Computed values

compound; system; theory; remark; vertical ionization energy [eV]; adiabatic IP [eV]; vertical EA [eV]; adiabatic electron affinity E_ea [eV]; first VDE of the corresponding monoanion [eV]
gaseous In(OMe)3; name: trimethoxoindium; PBE0-D3(BJ)//ωB97X-D3(BJ); not checked against measurements; 9.41; 8.77; 0.38; 1.55; 2.60